Calculated properties

## tetragonal Ba$_3$PtO$_4$ (space group #139), Fe substitutional on Pt, 1 in every 4 substituted
mBEEF results
net spin moment of the cell: 2.002 μB
largest spin moment on one atom: 1.919 μB

## CaGeO$_3$ perovskite (space group #62), Pd substitutional on Ca, 1 in every 8 substituted
TASK results
net spin moment of the cell: 2 μB
largest spin moment on one atom: 1.413 μB

## rhombohedral Ti$_4$SnTe$_8$ (space group #166), neutral Ti monovacancy (site 2 of 2), 26 atoms per supercell
vdW-DF2 results
remark: doubtful
net spin moment of the cell: 0.002 μB
largest spin moment on one atom: 0.003 μB

## ZnO2 (space group Pa-3), In substituting for Zn, 1 in 16
rev-vdW-DF2 results
net spin moment of the cell: 1 μB
largest spin moment on one atom: 0.397 μB

## CuInTe2 (space group I-42d), Hf substituting for In, 1 in 8
r2SCAN results
net spin moment of the cell: 0.926 μB
largest spin moment on one atom: 0.422 μB

## Ba4SiGe (space group R-3m), neutral Ba vacancy (next to 3 Ge and 1 Si), 24-atom cell
r²SCAN+D3(BJ)-ATM results
remark: doubtful: the moment doesn't fit the electron count, so bands are partly filled on this k-mesh
net spin moment of the cell: 0.663 μB
largest spin moment on one atom: 0.071 μB

## monoclinic Y$_2$SiMoO$_8$ (space group #5), neutral F interstitial, 24 atoms per supercell
r2SCAN results
net spin moment of the cell: 1 μB
largest spin moment on one atom: 0.283 μB

## Cu2CdSnTe4 (space group I-42m), W substituting for Cd, 1 in 4
PBEsol results
remark: doubtful: the moment doesn't fit the electron count, so bands are partly filled on this k-mesh
net spin moment of the cell: 0.910 μB
largest spin moment on one atom: 0.527 μB

## orthorhombic Ga$_3$BP$_4$ (space group #38), neutral interstitial P, 32 atoms per supercell
PBEsol results
remark: doubtful: the moment doesn't fit the electron count, so bands are partly filled on this k-mesh
net spin moment of the cell: 0.603 μB
largest spin moment on one atom: 0.076 μB

## trigonal W$_3$MoS$_2$Se$_4$Te$_2$ (space group #156), Br substitutional on Se (site 3 of 4), 1 in every 12 substituted
rev-vdW-DF2 results
remark: doubtful
net spin moment of the cell: 0.213 μB
largest spin moment on one atom: 0.036 μB

## MgMnC2O6 (space group R-3), F substituting for O, 1 in 18
r²SCAN+rVV10 results
net spin moment of the cell: 14 μB
largest spin moment on one atom: 4.446 μB

## Rb4IrO4 (space group C2/m), neutral Rb vacancy (4-fold site), 36-atom cell
r2SCAN results
net spin moment of the cell: 11 μB
largest spin moment on one atom: 1.322 μB